{"compound": "a-SiO₂ (4.1 OH/nm²)", "system": "etch step (*O)3SiF + CF4(g) → (*O)2SiF2 + *OCF3 (CF4 breaking the Si-O back bond), at the Si that starts bonded to F at 1.58, O at 1.60, O at 1.61 and O at 1.63 Å, whose 1.63 Å bond breaks, 1.45 nm² cell", "method": "r2SCAN+rVV10", "remark": "this method missed its lab check on barriers; one patch of a glass that a learned potential made; one site of one small amorphous model; the reference surface relaxed to a lower form; the surface is metastable, as it has a lower form", "activation barrier (from the adsorbed state) [eV]": 3.00, "transition-state energy (relative to the separated reactants) [eV]": 2.64, "reverse barrier [eV]": 4.13, "overall barrier (largest rise from any state to a later one) [eV]": 3.00}
{"compound": "Ge(110), with one H on each top Ge atom", "system": "etch step (*Ge)(*GeH)2Ge(NH2) + H2O(g) → (*Ge)(*GeH)Ge(NH2)(OH) + *GeH2 (H2O breaking the Ge-Ge chain bond), 1.36 nm² cell", "method": "HSE06-D3(BJ)//r2SCAN+rVV10 with a ωB97M-V cluster correction", "remark": "r2SCAN+rVV10 missed its lab check on barriers", "activation barrier (from the adsorbed state) [eV]": 2.38, "transition-state energy (relative to the separated reactants) [eV]": 2.04, "reverse barrier [eV]": 1.11}